Computed values

## Y5Au4Ga in P4/mmm
r²SCAN results
4d-projected local density of states at the Fermi level per eV per yttrium atom: 0.67
5d-projected local density of states at the Fermi level per eV per gold atom: 0.079
4s-projected local density of states at the Fermi level per eV per gallium atom: 0.043
4p-projected local density of states at the Fermi level per eV per gallium atom: 0.31